DFT results

compound; symmetry; functional; result
ZnCdSeTe; P3m1; PBEsol+U+SOC; calculated minimum vertical band gap 0.397 eV
Al5C3As; P6_3mc; DFT (PBE); calculated VBM–CBM gap 0.0 eV